compound & symmetry & functional & result \\
\hline
AgAu2NbTe4 & P-42m, no. 111 & r2SCAN+rVV10 & bulk modulus 30 GPa \\
Nb3ReAu2 & P2/m, no. 10 & r2SCAN & volume 17 Å³/atom \\